formula	symmetry	system	method	result
B2 CaPd	-	-	r2SCAN	near-Fermi-level density of states (DOS, window half-width ≈ 0.2 eV) 0.343 states/eV per atom; mean Fermi speed 7.057 10⁵ m/s; G<sub>Hill</sub> 21.73 GPa; VRH-averaged elastic modulus E 58.29 GPa; elastic stiffness coefficient c<sub>11</sub> 82.04 GPa; elastic stiffness coefficient c<sub>12</sub> 50.60 GPa
AuIn<sub>2</sub>	Fm-3m	-3% (001) biaxial strain, out-of-plane dimension fixed	LDA+SOC	near-Fermi-level density of states (DOS, window half-width ≈ 0.2 eV) 0.325 states/eV per atom; mean Fermi speed 11.28 10⁵ m/s